- PbIBr [Pnma], Se on Br's site, in the growth that favours it most: r2SCAN+rVV10 with HSE06 band edges defect formation energy E^f for a mid-gap Fermi level 0.58 eV
- lanthanum nickel carbide [Amm2, No. 38]: r2SCAN calculated band gap Eg 0.00 eV [measured: band gap 0 eV (CeNiC2 type, a metal, no gap)]
- AgCuZnSnTe₄ [I-4, No. 82], missing Cu atom: r2SCAN+rVV10 with HSE06 band edges acceptor level (0/-1) above Ev 0.06 eV, acceptor level (0/-1) below Ec 0.38 eV
- (100)-oriented Sr₂Mn₂O₅ surface [Pbam, No. 55], terminated by a half-occupied layer of O, with O and SrO beneath: r2SCAN+U local magnetic moment of the topmost Mn atoms 3.74 μ_B
- (100)-oriented YScAl₂ surface [P4/mmm, No. 123], terminated by a half-occupied layer of Al, with YSc beneath: r2SCAN outward displacement of the outermost Al atoms relative to the slab centre -0.20 Å
- (110)-oriented La₅Ge₆ surface [Cmmm, No. 65], Ge-terminated, with La, Ge and La beneath: r2SCAN scalar surface stress ½ Tr f (positive if tensile) 1.8 N/m
- MoN2 [P-6m2], (0001) surface, ending in N over Mo: r2SCAN workfunction 6.74 eV
- (001)-oriented La₃Sn₇ surface [Cmmm, No. 65], terminated by 2 Sn (out of 5 Sn), with La₃Sn₂ beneath and, on the other side, terminated by 3 Sn (out of 5 Sn), with La₃Sn₂ beneath: r2SCAN surface energy γ̄ (mean of top and bottom surfaces) 0.91 J/m², mean direction-averaged surface stress (tensile positive) 0.8 N/m